First-principles data

| Compound | Symmetry | Case | Method | Remark | Result |
|---|---|---|---|---|---|
| ZnCdC₂O₆ | No. 155 | 2 + 2 superlattice | PBE+D3(BJ) | - | hole mass (harmonic mean over directions) 2.070 m_e |
| Fe4PdPtNi2 | P4/mmm | 1 + 1 superlattice | EAM (force field) | - | volume 12.1 Å³ per atom |
| LuTlPI | - | 2D form | vdW-DF-cx | doubtful | ionization potential 5.32 eV |
| PdAs2 | C2/c | - | DFT-PBEsol | - | bulk modulus 90 GPa |
| Ga2TeSe | - | sheet, two layers, turned 180°, Te over Ga | PBE+D3(BJ) | - | calculated band gap 0.96 eV |
| cubic Laves phase HfNi₂ | - | - | PET-OMat-S (machine-learned potential) | - | formation energy -0.48 eV per atom |
| InGa2AlAs4 | Pm | - | DFT-PBE | doubtful: the gap is so narrow that the bands may be inverted | hole mass (harmonic mean over directions) 0.074 m_e |
| YScAlN3 | P2/c | 2 + 2 superlattice | PET-OMAD-S (machine-learned potential) | - | formation energy -1.61 eV per atom |